## V4CN3 (Cmm2)
PBEsol results
bulk modulus: 346 GPa

## Al3In2NiY3 (P-62m)
MACE-MPA-0 (machine-learned potential) results
bulk modulus: 75 GPa

## ordered In0.4Al0.6As0.6P0.4 (Imm2)
PET-OMat-S (machine-learned potential) results
bulk modulus: 63 GPa

## SnAg2Au3 (R32)
PET-OMat-S (machine-learned potential) results
bulk modulus: 96 GPa